{"formula": "bond-breaking step Mo(CH2CHCH2)4* → Mo(CH2CHCH2)3(CH2CHCH)* + H* on hydrogen-precovered molybdenum (110), 11.4 H nm⁻²", "case": "1.75 nm² cell", "xc": "rev-vdW-DF2", "remark": "this method missed its lab check on clean surfaces' barriers; any barrier to entering the layer is left out", "E_a,app (from the gas-phase reactant) [eV]": -1.21}
{"formula": "the reaction Ru(Me-amd)2(CO)2* → Ru(CH3NC(CH3)NCH2)(Me-amd)(CO)2* + H* on Ru(0001) precovered with 5.0 CH3 per nm²", "case": "1.59 nm² cell, Me-amd: N,N'-dimethylacetamidinate", "xc": "rev-vdW-DF2", "remark": "this method missed its lab check on clean surfaces' barriers; any barrier to entering the layer is left out", "E_a,app (from the gas-phase reactant) [eV]": -1.55}
{"formula": "the reaction Ir(EtCp)(chd)* → Ir(EtCp)* + chd* on Ir(100)", "case": "chd: 1,3-cyclohexadiene", "xc": "optB88-vdW//rev-vdW-DF2", "remark": "the same calculation in rev-vdW-DF2 missed its lab check; a much lower path may exist; DFT didn't follow the whole path", "E_a,app (from the gas-phase reactant) [eV]": 0.93}